DFT results

With HISS, we obtain for O-vacancy defect near the interface of an amorphous HfO2 film on amorphous In3GaZn2O8 (2.8 Å into the amorphous In3GaZn2O8 from interface 2, total charge +2, reaction: H in the O vacancy + H on a nearby anion → the vacancy + H2) (remark: one path at one site in one model; the vacancy has moved by the end; the reactants have a lower arrangement; not checked against measurements) a total-energy change from initial to final state of 0.56 eV.